First-principles data

near-interface Hf_In in an a-HfO2/a-In2O3 stack, z = 3.0 Å into a-In2O3 (z = 0 at interface 1), bonding neighbors: 6 O by HSE06 (remark: one site in one model; a metastable level; the glass itself may hold the carrier; includes a wider rearrangement of the stack; involves a charge at which the stack's own anions bond to each other; not converged with the cell's size) => (+3/+2) charge transition level above the a-In2O3 VBM 1.63 eV, (+3/+2) charge transition level below the CBM of amorphous In2O3 0.41 eV, (+3/+2) charge transition level above the a-HfO2 VBM 1.88 eV, (+3/+2) charge transition level below the CBM of amorphous HfO2 3.68 eV